Calculated properties

Calculations on a Mn-on-Cu substitution (Mn_{Cu}) (next to 10 Cu and 2 Ti) in Ti-Cu compound TiCu₈ (I4/mmm, No. 139) (site fraction 1/24) with HSE06 hybrid DFT (remark: doubtful: it includes the strain energy of another functional's geometry) yield a substitution energy of -0.28 eV. Calculations on neutral Ni on the Ir site (Ni_{Ir}) (next to 12 Ir) in Ir-Ni compound Ir₃Ni (P4/mmm, No. 123) (32-atom supercell, Ir-rich conditions) with DFT (PBEsol) yield an E_f of 0.11 eV. With HSEsol, we obtain for a (110) slab of CaSn₂S₃ (calcium tin sulfide) (I4/mmm, No. 139) (8.6 Å slab) (remark: doubtful: it includes the strain energy of another functional's geometry) a γ_surf of 0.35 J/m2. Calculations on a (110) surface slab of Sc-Rh-Ga compound Sc₄RhGa₃ (t ≈ 9 Å, outermost Ga atoms replaced with In) with DFT (PBEsol) yield a mean nearest-neighbor separation of 2.787 angstrom, a vertical height h between the lowest and highest atoms of 7.895 angstrom and a d_NN between a substituted site and the rest of the film of 2.905 angstrom. Calculations on Y2NiSi2 (C2/m) with DFT (PBEsol) yield a volume per atom of 18.4 Å³ per atom. Calculations on B substituting for Al (site 1 of 4) in Al7PSb6 (I-4m2) (1 in 14) with PBEsol+D3 yield a computed largest eigenvalue gap in the neighborhood of the Fermi level of 0.740 eV and a computed gap between the highest occupied and lowest unoccupied levels of 0.740 eV. Calculations on a neutral Mg vacancy (V_{Mg}) in MgMnSi (magnesium manganese silicide) (P4/nmm, No. 129) (24-atom simulation cell, with respect to the elemental phases) with HSE06 hybrid DFT (remark: doubtful: it includes the strain energy of another functional's geometry) yield an E_f of 1.87 eV. With DFT-LDA, we obtain for W2ReS3Se3 (Cm) a DOS within ~0.2 eV of E_F of 0.529 states/eV per atom. With r2SCAN meta-GGA, we obtain for neutral Sc on the Sn site (Sc_{Sn}) in Sc-Pt-Sn compound Sc₃Pt₂Sn₃ (P31m, No. 157) (24-atom simulation cell, with respect to the elemental phases) an E_f of -0.33 eV. Calculations on Li3BaTa4O12 (Im-3) with HSE06 hybrid DFT (remark: doubtful: the average over energy may be far from the value at the Fermi level itself, and can even change the other way) yield a DOS within ~0.4 eV of E_F of 0.123 states/eV per atom. Calculations on a neutral Y vacancy (V_{Y}) in YGaSe₂ (yttrium gallium selenide) (R3̄m, No. 166) (28-atom simulation cell, with respect to the elemental phases) with DFT (PBEsol) yield an E_f of 5.55 eV. With r2SCAN meta-GGA, we obtain for UVC₂ (uranium vanadium carbide) (Pnma, No. 62) (remark: doubtful: the average over energy may be far from the value at the Fermi level itself, and can even change the other way) a DOS within ~0.4 eV of E_F of 0.939 states/eV per atom.